Calculated properties

tetragonal Au2RhSc (space group I4/mmm, tetragonal); GGA-PBEsol; Debye temperature from elastic wave velocities: 299.1 K
monoclinic BiInTe2 (space group C2/m, monoclinic); GGA-PBEsol; Debye temperature from elastic wave velocities: 101.9 K
Sc4BiSb3 (space group Cmmm); GGA-PBEsol; Debye temperature from elastic wave velocities: 274.7 K
orthorhombic NbSi2C3 (space group Imm2, orthorhombic); GGA-PBEsol; Debye temperature from elastic wave velocities: 645.9 K
hexagonal CdLaMg2P3 (space group P63/mmc, hexagonal); HSE06; Debye temperature from elastic wave velocities: 355.2 K
triclinic SnCsTe2S (space group P1, triclinic); r²SCAN; Debye temperature from elastic wave velocities: 114.6 K
tetragonal AlRu (space group P4/mmm, tetragonal); PET-OMAD-S (machine-learned potential); Debye temperature from elastic wave velocities: 492.0 K
monoclinic AlGaSb2 (space group P2/m, monoclinic); GGA-PBEsol; Debye temperature from elastic wave velocities: 249.5 K
monoclinic Cu3AsTe2Se2 (space group C2, monoclinic); GGA-PBEsol; Debye temperature from elastic wave velocities: 218.4 K
Sc2RuPd (space group P4/mmm); GGA-PBEsol; Debye temperature from elastic wave velocities: 378.5 K
tetragonal ZnMgSi2Sb4 (space group I-4, tetragonal); GGA-PBEsol; Debye temperature from elastic wave velocities: 249.6 K
tetragonal IrTa (space group I41/amd, tetragonal); HISS; Debye temperature from elastic wave velocities: 316.4 K